Simulation summary

Q: What does PBEsol give for Se-site Bi (next to 3 Cd and 3 Mg) in Cd$_2$MgSSe$_2$ (space group No. 156) (1 in 18)?
A: The ΔE$_{sub}$ is 2.81 eV.

Q: What does r²SCAN give for Zr substituting for Nb in Nb3Mo5 (space group Im-3m) (1 in 12)?
A: The density of states within about 0.4 eV of the Fermi energy is 0.575 states/eV per atom.